DFT results

| compound | space group | method | energy separation between the two highest valence bands [eV] |
|---|---|---|---|
| Ca3PN | Pnma | r2SCAN | 0.00 |